compound  symmetry  functional  Lu quadrupolar coupling constant CQ (absolute value) [MHz]  highest-frequency Lu NQR line [MHz]
hexagonal EuLuSi₄N₇  P6₃mc  r²SCAN  207  44.4